Simulation summary

Within DFT (PBEsol), CrIr3 [Pm-3m] (+0.75% shear strain between [110] and [001]) is found to have a D(E) averaged from about 0.2 eV below to about 0.2 eV above E_F of 0.707 states/eV per atom, a ⟨v_F⟩ of 5.804 10⁵ m/s, an electron spin polarization in an energy window around E_F of 39.25 %, a largest single-site spin moment (m_max) of 1.501 μB, a strain energy E_s of 0.671 meV/atom and a tangential stress of 2.217 GPa.